Computed values

1. Ag3Br2Cl2 (P-1), (110) surface, 9.2 Å film: LDA vacuum work function 6.46 eV